Calculated properties

Task: estimate the r²SCAN result for tetragonal CaLaRu (P4/mmm).
Answer: modulus of rigidity 17 GPa and elastic modulus (E) 47 GPa

Task: estimate the r²SCAN+rVV10 result for tetragonal As4Nb2O20WZr (I4).
Answer: modulus of rigidity 58 GPa and elastic modulus (E) 137 GPa